According to r²SCAN, RbCr5Te8 (C2/m) has a cell volume per atom of 28 A^3/atom.

At the r²SCAN level, VNa2S2F (P-3m1) shows a theoretical density of 3.08 g/cm3, an energy relative to competing phases of 19 meV atom⁻¹ and a cohesion energy of 4.12 eV atom⁻¹.

At the r²SCAN level, SrLu2O4 (Cmcm) shows a ΔE_f of -3.6 eV atom⁻¹.

According to r²SCAN, Nb2HfZnO8 (P2) has a ΔE_f of -2.9 eV atom⁻¹.